Calculated properties

Q: What does SevenNet-0 (machine-learned potential) give for tetragonal intermetallic FeNi4Zn3 [P4/mmm, #123]?
A: The ΔE_f is -0.20 eV per atom.

Q: What does r2SCAN+SOC give for orthorhombic Sc3AgRh2Ge3 (scandium silver rhodium germanide) [Amm2, #38]?
A: The ΔE_f is -0.88 eV per atom.

Task: estimate the DFT (r2SCAN) result for V12Ge3As [Fm-3].
Answer: ΔE_f -0.42 eV per atom

Q: What does SevenNet-0 (machine-learned potential) give for triclinic ordered Sr0.5Ca1.5Al2O5 [P1, #1]?
A: The ΔE_f is -3.04 eV per atom.